[r²SCAN+rVV10] unsupported ultrathin film of alpha-phase Al2O3 (corundum, R-3c) consisting of 12 cation layers parallel to (10-10), indexed on a 4.8 × 4.8 × 13.0 Å cell, with 2 × (O replaced by 2 F) on each face per 62 Å² cell (remark: not checked against measurements): average cation Bader charge in cation layer 7 (counted from the surface with the higher vacuum level) = 2.52 e, average cation Bader charge in cation layer 8 (counted from the surface with the higher vacuum level) = 2.52 e, average cation Bader charge in cation layer 9 (counted from the surface with the higher vacuum level) = 2.52 e, average cation Bader charge in cation layer 10 (counted from the surface with the higher vacuum level) = 2.52 e, average cation Bader charge in cation layer 11 (counted from the surface with the higher vacuum level) = 2.52 e, average cation Bader charge in cation layer 12 (counted from the surface with the higher vacuum level) = 2.51 e
[TASK] tin substituting for indium together with added hydrogen near the amorphous HfO2/amorphous In3GaZn2O8 interface, 1.5 Å into the amorphous In3GaZn2O8 from interface 1 (remark: one site in one model; shallow levels aren't counted): thermodynamically stable charge state with E_F at the valence band maximum of amorphous In3GaZn2O8 = 2 e, stable charge state at the CBM of amorphous In3GaZn2O8 = 0.00 e
[HSE06 on r²SCAN geometries] reduced-density amorphous InGaZnO4 (ρ = 5.53 g cm⁻³), O atom (bonded to 2 In and 1 Zn; 3.18 Å from the defect) at interstitial H (charge +1; as a hydroxyl; nearest metals In at 2.6 Å, Ga at 2.6 Å, In at 3.0 Å, Ga at 3.0 Å and Zn at 3.5 Å) (remark: such values missed their lab check; a learned potential made the glass; includes a lasting rearrangement of the glass): ¹⁷O quadrupolar coupling constant C_Q = 5.82 MHz
[ωB97M-V/SMD//B3LYP-D4 with no outer waters] aqueous half-reaction [MoO2Cl(OH)(H2O)2] + H⁺ + e⁻ ⇌ [MoOCl(OH)2(H2O)2] (remark: this method missed its lab check; the method's mean absolute error on like measurements is 0.49 V): standard electrode potential vs SHE = 0.42 V
[HSE06] m-zirconium(IV) oxide, Os_Zr, net spin 1 μB at charge +3 and 2 μB at charge +2 (remark: such energies were too low in their lab check): vertical photoluminescence energy for electron capture at charge +3 = 3.70 eV
[r2SCAN] amorphous oxide with a metal composition of In:Ga:Zn = 1:3:2, O atom (bonded to 2 In, 1 Ga and 1 Zn; 3.84 Å from the defect) at an O vacancy holding one H (charge -1; as H on metal; the missing O was bonded to 3 Ga; nearest metals Ga at 1.6 Å, Ga at 1.8 Å, Ga at 2.1 Å, Ga at 3.4 Å and Ga at 3.6 Å) (remark: not checked against measurements; a learned potential made the glass; metals trap two of the electrons, and in HSE06 such forms are almost never as stable as charge +1; without the cell's charged background, about 0.2 eV higher per unit of positive charge; with the core hole its sign may differ): initial-state O 1s core-level shift (CLS) from the mean O binding energy in the defect-free film = 0.00 eV, O 1s binding energy shift in the initial-state approximation, relative to the same atom without the defect = -0.13 eV
[r²SCAN + one-dimensional multiphonon theory with HSE06 coupling] hexagonal gallium mononitride, In_Ga-V_N complex, net spin 0 μB at charge +1 and 1 μB at charge 0 (remark: one charge would lose its carrier to a band; other routes probably dominate; such values missed their lab check badly, and real capture can be far faster): direct NMP electron capture cross section, 300 K, charge state +1 = 1.2e-18 cm²
[LAK on r²SCAN geometries] amorphous In2O3, O atom (bonded to 3 In; 3.41 Å from the defect) at interstitial H (charge -1; as a hydroxyl; nearest metals In at 2.2 Å, In at 2.4 Å, In at 2.5 Å, In at 3.0 Å and In at 3.4 Å) (remark: such values missed their lab check; a learned potential made the glass; it may ionize in a larger cell; metals trap two of the electrons, and in HSE06 such forms are almost never as stable as charge +1): ¹⁷O quadrupolar coupling constant C_Q = 4.81 MHz
[B2GP-PLYP-D3(BJ)//ωB97X-D3(BJ)] SnI2 + Cl⁻ channel of DEA to gaseous SnClI2 (remark: not checked against measurements): thermodynamic threshold (T = 0 K) = -1.49 eV
[transition-state theory on PBE0-D3(BJ)] gas-phase reaction ZrCp2(OtBu)2 → ZrCp2(OH)(OtBu) + Me2C=CH2 (remark: not checked against measurements): log10 k_uni (s⁻¹) in the high-pressure limit at 200 °C = -14.3, log10 k_uni (s⁻¹) in the high-pressure limit at 300 °C = -9.4, log10 k_uni (s⁻¹) in the high-pressure limit at 400 °C = -6.0
[PBE0-D3(BJ)//ωB97X-D3(BJ)] the gas-phase dissociative ionization e⁻ + GaCl(OH) → Ga(OH) + Cl⁺ + 2 e⁻ (remark: not checked against measurements): thermodynamic threshold (T = 0 K) = 15.20 eV
[r²SCAN+rVV10] 4H-SiC(0001) with bilayer-height steps and H termination away from the reaction site, reaction H(g) + SiH2Cl* → SiH2* + HCl(g) (abstraction by a radical) at a surface C atom at a step's edge, a neighbouring C bears H, 2.62 nm² cell (remark: not checked against measurements): adsorption energy before reaction (negative if bound) = -0.13 eV